{"compound": "the gas-phase dissociative electron attachment e⁻ + GeH4 → GeH3 + H⁻", "method": "r²SCAN-D4//ωB97X-D3(BJ)", "remark": "not checked against measurements", "thermochemical threshold energy at 0 K [eV]": 2.80}
{"compound": "Al₂O₃ with an amorphous structure", "system": "one Ne atom, in one cell's bottleneck window, ringed by 5 aluminum and 5 oxygen atoms, centered 1.81 Å from the nearest atom of the unperturbed matrix, closest approach 2.17 Å between neon and aluminum", "method": "PBE0-D3(BJ) on r²SCAN+rVV10 geometries", "remark": "not checked against measurements; a learned potential made the glass; bonds of the glass change", "barrier to permeation (highest point of the easiest path through the glass, relative to the free gas) [eV]": 3.26, "barrier to diffusion (highest point of the easiest path through the glass, relative to the lowest site) [eV]": 3.11}